manganese zinc tin selenide MnZnSnSe4 (space group Imma), neutral Zn monovacancy, supercell of 28 atoms | DFT-r2SCAN | average outward movement of the atoms coordinating the defect site 0.018 Å | largest displacement magnitude among host-lattice atoms 0.093 Å
Y3GaN (space group Cmcm), neutral N vacancy, 30-atom cell | DFT-r2SCAN | average outward movement of the atoms coordinating the defect site 0.100 Å | largest displacement magnitude among host-lattice atoms 0.115 Å
Mg2Pb5S5Se2 (space group Cm), neutral S monovacancy (site 3 of 5), supercell of 42 atoms | DFT-HSE06 | average outward movement of the atoms coordinating the defect site -0.090 Å | largest displacement magnitude among host-lattice atoms 0.098 Å
CaTaPd6 intermetallic (space group P4/mmm), neutral Ta monovacancy, supercell of 32 atoms | DFT-r2SCAN | average outward movement of the atoms coordinating the defect site -0.001 Å | largest displacement magnitude among host-lattice atoms 0.068 Å